Simulation summary

RPBE at r2SCAN's lattice gives the O_As-Mg_Ga complex in zinc-blende GaAs (F-43m) (charge -2, Cs symmetry, local vibrational mode: the highest of 3) a harmonic mode frequency ω (64-site supercell, Brillouin zone sampled at one point) of 481 cm^-1.
rev-vdW-DF2 gives the band of the umbrella of CH3 bonded to Si (3 modes per cell) at the reacting site after the step O-H* + SiMe3(NMe2) → O-SiMe3* + HNMe2 on amorphous HfO2 with 6.7 OH per nm² (1.2 nm² cell) (remark: such values missed their lab check in r2SCAN+rVV10; one small patch, and a learned potential made the glass; the product may have lower forms) a harmonic vibrational frequency (intensity-weighted average) of 1233 cm^-1.
HSE06 at r2SCAN's lattice gives C on P's site next to O on P's site in zinc-blende InP (F-43m) (charge 0, Cs symmetry, local vibrational mode: the 3rd highest of 6, mainly a stretch of In-C) (remark: the structure may be metastable in r2SCAN) a harmonic mode frequency ω (64-site supercell, Brillouin zone sampled at one point) of 489 cm^-1.
PBEsol gives the band of the O-H stretch of hydrogen-bonded OH bonded to Si (the highest in wavenumber of 3 such; one mode per cell) at the reacting site before the step O-H* + (O)2Hf(NEtMe)2* → (O)3Hf(NEtMe)* + HNEtMe (earlier: Hf(NEtMe)4 binds at O-H and loses NEtMe as HNEtMe, then the grafted group loses NEtMe as HNEtMe to another O-H) on OH-terminated amorphous SiO2 (4.1 OH nm⁻²) (in-plane cell area of 1.5 nm²) (remark: such values missed their lab check in r2SCAN+rVV10; one small patch, and a learned potential made the glass) a harmonic vibrational frequency of 3426 cm^-1.
rev-vdW-DF2 gives the band of the symmetric N-H stretch of weakly hydrogen-bonded NH2 bonded to Si (2 modes per cell) at the reacting site after the step Ru(dmbd)(CO)3 → Ru(dmbd)(CO)2* + CO (dmbd = 2,3-dimethylbutadiene) on NH2/NH-terminated β-Si3N4(0001) (6.0 NH2 nm⁻², 6.0 NH nm⁻²) (in-plane cell area of 1.5 nm²) (remark: such values missed their lab check in r2SCAN+rVV10; the product may have lower forms) a harmonic vibrational frequency (intensity-weighted average) of 3409 cm^-1.
rev-vdW-DF2 predicts that the band of the Al-O stretch of OH bonded to Al (mixed with the motion of the slab's own bonds; one mode per cell) at the reacting site after the step O-H* + Hf(NMe2)4 → O-Hf(NMe2)3* + HNMe2 on AlN(10-10), with one OH on each top Al and one H on each top N (0.9 nm² cell) (remark: the product may have lower forms) has a harmonic vibrational frequency of 761 cm^-1.
PBEsol predicts that the band of the umbrella of CH3 bonded to Al (one mode per cell) at the reacting site after the step AlMe2(OiPr) → AlMe(OiPr)* + Me* on bare Ru(0001) (1.0 nm² cell) (remark: such values missed their lab check in r2SCAN+rVV10; the product may have lower forms) has a harmonic vibrational frequency of 1124 cm^-1.
r2SCAN+rVV10 predicts that the band of the symmetric B-Cl stretch of Cl bonded to B (mixed with the Si-B stretch of B bonded to two Cl and Si; the higher in wavenumber of 2 such; one mode per cell) at the reacting site after the step Si-H* + BCl3 → Si-BCl2* + HCl on Si(100)-(2×1)-H phase with all dimers doubly occupied as H–Si–Si–H (in-plane cell area of 1.2 nm²) (remark: the product may have lower forms) has a harmonic vibrational frequency of 863 cm^-1.